At the rigid-ion Morse (force field) level, CoMgCr4O8 (F-43m) (remark: not the ground state) shows a volume of 10.5 Å^3/atom.

At the r2SCAN+rVV10 level, ordered PbS0.25Se0.25Te0.5 (Fmmm) shows a calculated Eg of 0.67 eV.

According to DFT-PBEsol, CaAl2Ge2 (P-3m1) (using the YAl2Ge2 cell parameters) has a density of states within about 0.2 eV of the Fermi energy of 0.178 states/eV per atom.

At the DFT-PBEsol level, ordered In0.875Al0.125As (Pmm2) (biaxially strained by +1.5% in the (001) plane) shows a calculated Eg of 0.00 eV.

At the DFT-PBE level, In2Ga3AlSb6 (P3m1) (+1.5% shear strain between [1-100] and [11-20]) shows an average nearest-neighbor distance of 2.718 Å, a shortest Ga–neighbor distance in the first coordination shell of 2.686 Å and a longest Ga–X distance (X = first-shell neighbor) of 2.743 Å.

According to DFT-PBEsol, K4ZnSb2 (C2221) has a me* of 0.19 m₀.

At the GW (G0W0 from PBEsol) level, wurtzite beryllium telluride (P63mc) (biaxially strained by +1.5% in the (0001) plane) shows a calculated smallest direct gap of 3.482 eV. Experiment gives unstrained BeTe (zinc blende, F-43m) a smallest direct gap of 4.1 eV (300 K, optical reflection).

At the DFT-PBEsol level, a two-dimensional (2D) nanosheet of LiAlBr4 (lithium aluminum bromide) shows a conduction band minimum below the vacuum level of 3.56 eV.